Computed values

GGA-PBE predicts that Mg$_4$ZrN$_4$ (P$\bar{4}$3m) has a lowest optical phonon frequency at Γ (imaginary shown as negative) of 205.1 cm^-1 and an orientationally averaged electronic relative permittivity ε$_r$,∞ of 5.841.
MACE-MPA-0 (machine-learned potential) gives gold(III) selenide (Au$_2$Se$_3$) (Fdd2) a lowest optical phonon frequency at Γ (imaginary shown as negative) of 41.15 cm^-1.
GGA-PBE gives Sc$_2$InN$_3$ (Immm) (at 6 GPa) a lowest optical phonon frequency at Γ (imaginary shown as negative) of 139.0 cm^-1, an orientationally averaged electronic relative permittivity ε$_r$,∞ of 9.393 and a directionally averaged long-wavelength refractive index of 3.065.
GGA-PBEsol predicts that NaH2PO3Te (Cm) has a lowest optical phonon frequency at Γ (imaginary shown as negative) of 63.35 cm^-1, an orientationally averaged electronic relative permittivity ε$_r$,∞ of 3.492 and a directionally averaged long-wavelength refractive index of 1.869.
r2SCAN meta-GGA gives BaSnSO$_6$ (F$\bar{4}$3m) a lowest optical phonon frequency at Γ (imaginary shown as negative) of -136.1 cm^-1.
SevenNet-l3i5 (machine-learned potential) predicts that Ni$_7$Au (P4/mmm) has a lowest optical phonon frequency at Γ (imaginary shown as negative) of 104.3 cm^-1.
r2SCAN meta-GGA gives cesium hexafluorosilicate (Cs$_2$SiF$_6$) (Fm$\bar{3}$m) a lowest optical phonon frequency at Γ (imaginary shown as negative) of 67.61 cm^-1.
PET-OMat-S (machine-learned potential) gives CdZn4O5 (I-4m2) a lowest optical phonon frequency at Γ (imaginary shown as negative) of 59.15 cm^-1.
SevenNet-0 (machine-learned potential) gives KTiOSe (Pmm2) (remark: doubtful: it relaxed to a cell whose proportions differ from the given one's by over 8%) a lowest optical phonon frequency at Γ (imaginary shown as negative) of 90.27 cm^-1.
GGA-PBEsol gives epsilon-iron monosilicide (P2$_1$3) (-4.5% [111] uniaxial strain, lateral dimensions fixed) a lowest optical phonon frequency at Γ (imaginary shown as negative) of 219.5 cm^-1.
PET-OMAD-S (machine-learned potential) gives tetragonal SiS2 (I-42d) (+0.8% biaxial strain in the (001) plane) a lowest optical phonon frequency at Γ (imaginary shown as negative) of 110.2 cm^-1.
vdW-DF-C09 gives B2 MgAg (Pm-3m) (+1.5% biaxial strain in the (111) plane) a lowest optical phonon frequency at Γ (imaginary shown as negative) of 197.1 cm^-1.